Computed values

crystal; space group; theory; G [GPa]; Young's modulus of elasticity [GPa]
Ta2Mn4Al3C3; Cmcm; r2SCAN meta-GGA; 127; 297